Calculated properties

| Crystal | Symmetry | Functional | Remark | top zone-centre optical mode [cm-1] |
|---|---|---|---|---|
| tetragonal LaIrRhSnP | P4/nmm | PET-OMat-S (machine-learned potential) | without LO-TO splitting | 413 |
| V2IrTe6 | C2/m | MACE-MPA-0 (machine-learned potential) | without LO-TO splitting | 191 |
| trigonal Ca2PbI6 | P-31m | DFT (LDA) | without LO-TO splitting | 206 |
| orthorhombic Sn2Ge3C | Imm2 | DFT-PBEsol | without LO-TO splitting | 622 |
| InAlBP3 | Imm2 | DFT-PBEsol | without LO-TO splitting | 621 |
| tetragonal MoRh3Al2 | P4/mmm | MACE-MPA-0 (machine-learned potential) | without LO-TO splitting | 352 |
| hexagonal MnNi5 | P-62m | PET-OMat-S (machine-learned potential) | without LO-TO splitting | 287 |
| trigonal Pt8Ag | P-31m | SevenNet-l3i5 (machine-learned potential) | without LO-TO splitting | 170 |